First-principles data

LaLuO$_{3}$ crystallized in a perovskite lattice ((110) film at +2% biaxial strain, space group Pnma, pseudocubic axes a ≤ b) was studied in PBEsol (remark: the same calculation in r2SCAN+rVV10 missed its lab check; r2SCAN+rVV10 missed a lab check of how strain shifts anatase's soft mode), where its soft-mode frequency along the a axis equals 128 cm^-1, its soft-mode frequency along the b axis equals 128 cm^-1, its frequency of the soft mode polarized along c equals 86 cm^-1, its ratio of the soft-mode dielectric strength to the ionic permittivity along a equals 0.21, its soft-mode share of the b-axis lattice permittivity equals 0.21 and its fractional soft-mode contribution to ε$_{ion}$ along c equals 0.37.

rutile TiO$_{2}$ with 1 Ti replaced by In and 1 by P in a supercell of 16 formula units (lowest arrangement found, stress-free, space group Cm, the ideal rutile cell's axes a ≤ b) was studied in PBEsol (remark: the same calculation in r2SCAN+rVV10 missed its lab check; the cell is polar, so this may be a frozen ferroelectric's response; undoped rutile TiO2 comes out much too soft), where its soft-mode frequency along the a axis equals 67 cm^-1, its soft-mode frequency along the b axis equals 67 cm^-1, its frequency of the soft mode polarized along c equals 89 cm^-1, its ratio of the soft-mode dielectric strength to the ionic permittivity along a equals 0.18, its soft-mode share of the b-axis lattice permittivity equals 0.18 and its fractional soft-mode contribution to ε$_{ion}$ along c equals 0.14.